Calculations on the 13 non-hydroxyl O atoms (those within 4 Å of the defect) at interstitial H (charge -1; as a hydroxyl; nearest metals Ga at 2.4 Å, Ga at 2.6 Å, Zn at 2.6 Å, Ga at 2.7 Å and Zn at 2.9 Å) in amorphous Ga-Zn oxide (Ga:Zn = 5:1) with DFT-r2SCAN (remark: not checked against measurements; a learned potential made the glass; metals trap two of the electrons; includes a lasting rearrangement of the glass; without the cell's charged background, about 0.2 eV higher per unit of positive charge) yield a mean initial-state O 1s binding-energy shift (relative to the same atoms without the defect) of 0.11 eV. Calculations on the reaction Zn-O + NH3 → Zn-NH2 + H-O of one molecule with one Zn-O bond in amorphous InGaZnO4 network (at one 1.97 Å bond picked for a low transition state, with the attacked Zn bonded to 5 O, and the leaving O to 2 Zn, 1 Ga and 1 In at angles of 91°, 104° and 148° to the bond, at the transition state) with r²SCAN+rVV10 (remark: a learned potential made the glass; other bonds change too; the attacked bond doesn't fully break; a higher saddle may lie on the way) yield a Bader charge of the attacked Zn of 1.30 e, a Bader charge of the leaving O of -1.29 e, a Bader charge of the molecule's N of -1.35 e and a Bader charge of the transferred H of 0.59 e. With transition-state theory on r²SCAN+rVV10, we obtain for a single adsorbed titanium atom on (111)-oriented gold strained 3% in biaxial tension (remark: not checked against measurements; the adatom is metastable, as it's lower once it enters or rearranges the surface; functionals disagree on its spin; only a scale, as the barrier is under 3 kT) a rate per path of hopping in the easiest direction (250 °C) of 2.6e+11 s⁻¹ and a rate per path of hopping in the easiest direction (400 °C) of 4.8e+11 s⁻¹. With DD-PBE0 on HSE06 geometries, we obtain for the Y–Mg complex (Y_Zr–Mg_Zr) in baddeleyite (zirconium dioxide) (charge 0, spin 1/2, about C1 symmetry, nucleus: Mg with 6 O at 1.98 to 2.30 Å, part of the defect, 2.3 Å from the atom with the most spin) a quadrupole coupling eQVzz/h of ²⁵Mg of 4.69 MHz and a net spin on the atom (in its Voronoi cell) of 0.002 electrons. Calculations on OH⁻ attack on SiH(SiH3)2-H (a cluster representing silicon) with Si–H cleavage in water (2 extra explicit H2O, [etchant] = 1 M, associative pathway) with ωB97M-V/C-PCM//B3LYP-D4 (remark: this method missed its lab check; rough, as its top isn't a saddle) yield a Gibbs energy barrier at 25 °C (largest rise from the reactants or any minimum reached first) of 44.5 kJ/mol and a log10 of the Eyring rate per bond in s⁻¹ (25 °C, 1 mol/L of etchant) of 5.0. With DFT-HSE06, we obtain for the H–Ti complex (H_i–Ti_Si) in β-silicon nitride (total magnetic moment 1 μB for q = 0 and 0 μB for q = -1, metastable configuration at q = 0) (remark: a lower electronic state was found; such values missed their lab check) a relaxation energy (charge 0, from the geometry of charge -1) of 1.75 eV and a relaxation energy (charge -1, from the geometry of charge 0) of 4.00 eV. With DFT-HSE06, we obtain for a vacancy of Si in HfSiO4 [I41/amd] (charge +2, spin 2, about Cs symmetry, nucleus: O with 1 O at 1.32 Å and 2 Hf at 2.27 to 2.81 Å, 5.44 Å from the atom with the most spin) (remark: a lower, rearranged state exists; the state is in doubt) a net p spin on the atom (in its PAW sphere) of 0.401 electrons. Calculations on a bilayer of GaSe-type Ga2SSe (Se-Ga-Ga-S from the bottom) on HfS2 with its upper layer shifted 5/6 of the cell's long diagonal from AbC CaaC stacking (sites lettered bottom to top, anions in capitals, strained to a common lattice, AbC AbbA at 1/3) with r²SCAN+rVV10 (remark: not checked against measurements) yield an energy relative to AbC AbbA stacking of 42.52 meV per unit cell, an interlayer spacing between the facing atomic planes of 3.513 Å and an electrostatic potential step (vacuum above minus below) of -144.4 mV.